- tetragonal LiBeP (No. 129), neutral P vacancy (VP), 48 atoms/cell: vdW-DF calculated widest gap in the density of states around E<sub>F</sub> 1.417 eV, calculated energy gap between occupied and unoccupied states 0.000 eV
- orthorhombic Sc<sub>2</sub>InN<sub>3</sub> (No. 71), Pb at the Sc position (PbSc), sublattice concentration 1/10: r2SCAN calculated widest gap in the density of states around E<sub>F</sub> 1.303 eV, calculated energy gap between occupied and unoccupied states 0.000 eV
- trigonal ordered Ga<sub>0.5</sub>Al<sub>0.5</sub>N (No. 156), neutral Ga vacancy (VGa), 36 atoms/cell: PBE (remark: doubtful) calculated widest gap in the density of states around E<sub>F</sub> 2.418 eV
- YScTa2O8 (P2), Mo substituting for Ta (site 1 of 2), 1 in 4: PBEsol calculated widest gap in the density of states around E<sub>F</sub> 2.515 eV, calculated energy gap between occupied and unoccupied states 0.216 eV
- monoclinic ordered In<sub>0.875</sub>Al<sub>0.125</sub>N (No. 8), neutral N vacancy (VN) (site 1 of 6), 32 atoms/cell: r2SCAN+D3(BJ) calculated widest gap in the density of states around E<sub>F</sub> 1.159 eV, calculated energy gap between occupied and unoccupied states 0.000 eV
- Mg4STe3 (P3m1), Bi substituting for Te (site 2 of 3), 1 in 12: HSE06 (remark: doubtful: the cells may be in different spin or electronic states, so their differences needn't come from the stated change) calculated widest gap in the density of states around E<sub>F</sub> 1.444 eV, net magnetic moment of the simulation cell (spin only) 0.000 Bohr magnetons, largest atomic spin magnetic moment 0.000 Bohr magnetons
- O3-NaCoO2 (R-3m): r2SCANh calculated widest gap in the density of states around E<sub>F</sub> 3.277 eV, calculated energy gap between occupied and unoccupied states 3.277 eV
- rhombohedral Sn<sub>3</sub>PtS<sub>7</sub>Se (No. 160), As at the Se position (AsSe), sublattice concentration 1/4: HSE06 calculated widest gap in the density of states around E<sub>F</sub> 0.869 eV, calculated energy gap between occupied and unoccupied states 0.869 eV, net magnetic moment of the simulation cell (spin only) 1 Bohr magnetons, largest atomic spin magnetic moment 0.300 Bohr magnetons
- rhombohedral B<sub>2</sub>CSe (No. 160), neutral B antisite on the C site (BC), 28 atoms/cell: PBE (remark: doubtful: the moment doesn't fit the electron count, so bands are partly filled on this k-mesh) calculated widest gap in the density of states around E<sub>F</sub> 0.350 eV, calculated energy gap between occupied and unoccupied states 0.000 eV
- HfNCl, Zr at the Hf position (ZrHf) in a sheet, sublattice concentration 1/8: PBE calculated widest gap in the density of states around E<sub>F</sub> 2.296 eV, calculated energy gap between occupied and unoccupied states 2.296 eV
- monoclinic ordered In<sub>0.4</sub>Al<sub>0.6</sub>P (No. 8), neutral Al antisite on the In site (AlIn) (site 1 of 2), 30 atoms/cell: PBE calculated widest gap in the density of states around E<sub>F</sub> 1.373 eV, calculated energy gap between occupied and unoccupied states 1.373 eV
- SnGeSi2O8 (C2), neutral O vacancy (site 3 of 4), 24-atom cell: HSE06@PBE calculated widest gap in the density of states around E<sub>F</sub> 4.908 eV, calculated energy gap between occupied and unoccupied states 4.908 eV